Within rVV10, OsHBr₆ (C2/m, no. 12) (at 2 GPa) is found to have an atomic volume of 24.3 Å³ per atom.

LiAgIn₂Te₄ (I-4, no. 82) (on the lattice of LiAgGa2Te4) was studied in PBEsol (remark: without LO-TO splitting), where its maximum zone-center phonon frequency (no LO-TO splitting) equals 405 cm^-1.

Within HSE06, AgY₄Ga₃ (P4/mmm, no. 123) is found to have a D(E) averaged from about 0.2 eV below to about 0.2 eV above EF of 0.411 states/eV per atom.

Within GFN1-xTB (tight binding), NbS2 (R-3m) (at 1 GPa) is found to have an atomic volume of 15.7 Å³ per atom.